Computed values

According to hybrid DFT (HSE06), Sr2ScBiO6 (P21/c, No. 14) has a separation of the closest pair of atoms of 2.081 Å.

At the PET-MAD-S 1.6 (machine-learned potential) level, AuAgSb (F-43m, No. 216) shows a lowest zone-center optical phonon frequency (negative if imaginary) of 100.7 cm⁻¹.